DFT results

tBuNH2 adsorbed on bare Mo(110) (coverage 0.89 per nm², intact) was studied in rev-vdW-DF2, where its shortest adsorbate–surface N–Mo distance equals 2.33 Å.